DFT results

Within PBEsol, In6P5As (space group P3m1, no. 156) is found to have a computed bandgap of 0.3 eV.